Computed values

crystal & symmetry & theory & result \\
\hline
Ti2CN & P4/mmm & r2SCAN meta-GGA & scattering efficiency of the strongest Raman line 0 ×10⁻⁹ per cm per sr; differential Raman cross section per unit volume summed over all lines 0 ×10⁻⁹ per cm per sr \\
Sc$_3$ZnN & Pm-3m & r2SCAN meta-GGA & scattering efficiency of the strongest Raman line 0 ×10⁻⁹ per cm per sr; differential Raman cross section per unit volume summed over all lines 0 ×10⁻⁹ per cm per sr \\
antiperovskite Y$_3$SnC & - & r2SCAN meta-GGA & scattering efficiency of the strongest Raman line 0 ×10⁻⁹ per cm per sr; differential Raman cross section per unit volume summed over all lines 0 ×10⁻⁹ per cm per sr \\
cubic monostrontium ruthenate & Pm-3m & r2SCAN meta-GGA & scattering efficiency of the strongest Raman line 0 ×10⁻⁹ per cm per sr; differential Raman cross section per unit volume summed over all lines 0 ×10⁻⁹ per cm per sr \\
MnGa$_2$ & P4/mmm & r2SCAN meta-GGA & scattering efficiency of the strongest Raman line 0 ×10⁻⁹ per cm per sr; differential Raman cross section per unit volume summed over all lines 0 ×10⁻⁹ per cm per sr \\
L12 ErPt$_3$ & - & r2SCAN meta-GGA & scattering efficiency of the strongest Raman line 0 ×10⁻⁹ per cm per sr; differential Raman cross section per unit volume summed over all lines 0 ×10⁻⁹ per cm per sr \\
KMgH3 & Pm-3m & r2SCAN meta-GGA & scattering efficiency of the strongest Raman line 0 ×10⁻⁹ per cm per sr; differential Raman cross section per unit volume summed over all lines 0 ×10⁻⁹ per cm per sr; Tr(ε$_∞$)/3 3.29 \\
CsCl-type LaTl & Pm-3m & r2SCAN meta-GGA & scattering efficiency of the strongest Raman line 0 ×10⁻⁹ per cm per sr; differential Raman cross section per unit volume summed over all lines 0 ×10⁻⁹ per cm per sr \\